First-principles data

MnFe (P-6m2), P-6m2 order with 56% unlike pairs / RPA@PBEsol (remark: doubtful: it includes the strain energy of another functional's geometry) / formation energy 0.20 eV per atom
C14H10P4 (P-1) / r²SCAN+D4 (remark: doubtful: it includes the strain energy of another functional's geometry) / formation energy 0.08 eV per atom
Au2CdSiS2Se2 (Fmm2) / PBEsol (remark: doubtful) / unit-cell parameter c 11.22 Å
Ca2CdPBi (Cmc21) / MACE-MPA-0 (machine-learned potential) / volume 27.5 Å^3/atom
Ti5MoCo4 (P4/mmm), +2.25% biaxial strain in the (001) plane / r2SCAN / near-Fermi-level density of states (DOS, window half-width ≈ 0.2 eV) 0.987 states/eV per atom / strain-induced change in total energy 14.23 meV per atom / half-trace of the in-plane stress tensor (compression negative) 7.951 GPa
Pb3Sn2CdS6 (C2/m) / PET-OMAD-S (machine-learned potential) (remark: without LO-TO splitting) / highest optical phonon frequency at Γ 232 cm⁻¹
Sc2CrCo3 (R-3m) / PBEsol / elastic modulus C33 313.8 GPa / elastic modulus C44 48.70 GPa / ν (Hill average) 0.316 / longitudinal sound velocity v_l (polycrystalline) 6.397 km/s / polycrystalline transverse sound velocity 3.316 km/s / θ_D from the mean sound velocity 468.4 K
Fr2AgBr6 (Fm-3m) / mBEEF (remark: doubtful: it includes the strain energy of another functional's geometry) / formation energy -1.02 eV per atom